Simulation summary

Au2HgSiSe4 (Pmn21) by PBEsol (remark: doubtful) => orientationally averaged effective hole mass (harmonic average) 0.646 mₑ
LaAg5Se4 (C2/m, monoclinic) by PET-OMAD-S (machine-learned potential) => B0 45 GPa
ScNi4Co (F-43m, cubic) by OFR2 => net magnetization 0.49 μ_B/atom
HfZrNb4Mo2C6 (Pm, monoclinic) by PET-OMat-S (machine-learned potential) (remark: without LO-TO splitting) => highest phonon wavenumber at q = 0 (without LO–TO splitting) 661 1/cm
Hf6IrGa2 (P-62m, hexagonal), 8 GPa by PBEsol => calculated band gap Eg 0.00 eV
Fe3GaZn2 (P4/mmm, tetragonal) by LDA (remark: doubtful: it relaxed to a cell whose proportions differ from the given one's by over 8%) => minimum optical phonon frequency ω_min at the Γ point (imaginary modes negative) 148.2 1/cm
Pb3S2Te (C2/m, monoclinic), C2/m ordering by LDA (remark: doubtful: it includes the strain energy of another functional's geometry) => energy difference ΔE with respect to the C2/c ordered configuration -10.67 meV per atom
Ti2PtS6 (P-3m1) by r2SCAN+D3(BJ) => cell volume per atom 19.1 Å³/atom